[HSE06 ΔSCF on r2SCAN+rVV10 geometries] bare Ge(100) in the p(2×2) buckled-dimer reconstruction, Ta atom (bonded to 5 Cl, and to Ge of the surface) of intact adsorbed TaCl5, coverage 0.78 × 10¹⁴ cm⁻² (remark: not checked against measurements; less sure, as electrons probably drifted into a level that the hole pulls down; less sure for a transition metal in a compound): Ta 4f7/2 CLS relative to Ta coordinated to 5 Cl in an isolated TaCl₅ molecule = -3.23 eV
[r2SCAN] a-InGaZnO (In:Ga:Zn = 1:4:1), O atom (bonded to 2 In and 2 Ga; 3.51 Å from the defect) at an O vacancy (charge 0; the missing O was bonded to 1 In, 1 Ga and 2 Zn; nearest metals Zn at 1.7 Å, In at 1.7 Å, Zn at 1.8 Å, Ga at 2.4 Å and Ga at 3.6 Å) (remark: such values missed their lab check; a learned potential made the glass): ¹⁷O C_Q = -2.99 MHz, electric field gradient asymmetry parameter = 0.34
[binary-encounter-Bethe (BEB) theory on G0W0 levels//ωB97X-D3(BJ)] gaseous BH2Ph, name: phenylborane (remark: this method missed its lab check): σ_max (total electron-impact ionization) = 16.6 Å²
[PBEsol ΔSCF on HSE06 geometries] monoclinic HfO2(001) on amorphous SiO2, O atom (bonded to 2 Si at 1.62 to 1.65 Å with an angle of 119°; 5.2 Å from the defect's centre; 1.2 Å into the amorphous SiO2 from the interface) at an O vacancy (charge -2; 2.5 Å into the monoclinic HfO2 from the interface) in a stack (remark: atoms' shifts narrowly missed their lab check; one small model of the interface): XPS binding-energy shift of O 1s from the same atom's defect-free value = -0.42 eV, contribution of initial-state effects to the oxygen 1s XPS shift compared with the same atom without the defect = -0.43 eV, O 1s chemical shift due to final-state effects, relative to the same atom in the defect-free system = 0.01 eV
[r2SCAN] GaAs in F4̄3m, substitutional Ge on the Ga site at the As-core 30° Shockley partial, Burgers vector 1/6⟨112⟩, line along ⟨110⟩, glide plane (111), core structure: glide set, with its core atoms paired along the line, one defect per 16.0 Å of line: nearest-neighbor distance of Ge at the dislocation core, charge state +1 = 2.41 Å, q_Löwdin(Ge) at the dislocation core, defect charge q = +1 = 0.25 e, distance of the lowest-energy site from the dislocation core centre, charge state +1 = 6.7 Å, Voronoi excess volume, before segregation, of its most favourable core site at charge +1 = -2.8 %
[harmonic transition-state theory on RPBE//rev-vdW-DF2] reaction ScCp2Cl* → Sc(cyclo[CCHCHCHCH])CpCl* + H* on Al/Sc-terminated Al3Sc(111) precovered with 6.9 CH3 per nm², cell cross-section 2.03 nm^2 (remark: the barrier may be far too high, as the path may not begin at the reactant's lowest pose; the surface itself rearranges; the layer rearranges into a higher form than its reference, and a lower one may exist; may be too fast, as any rise to the separated fragments isn't counted; the reactant is unbound in this method, so this means little): log10(kf/s⁻¹) at 200 °C = -9.4, log10(kf/s⁻¹) at 300 °C = -5.5, log10(kf/s⁻¹) at 400 °C = -2.8
[PBEsol on HSE06 geometries] monoclinic ZrO2 in P21/c, Si on Zr's site next to Ti on Zr's site, charge +1, spin 1/2, about C1 symmetry, nucleus: Zr with 7 O at 2.02 to 2.46 Å, 2.12 Å from the atom with the most spin (remark: a lower, rearranged state exists; the isotropic part is numerically unsure by about 3 MHz; the isotropic part lacks core polarization): a_iso(⁹¹Zr) = 9.11 MHz
[ωB97M-V//ωB97X-D3(BJ)] gaseous CoCp(NCMe), name: (acetonitrile)(cyclopentadienyl)cobalt (remark: not checked against measurements; a ground state's spin is unsure): vertical ionization energy = 6.97 eV, AIE (cation rearranges) = 5.72 eV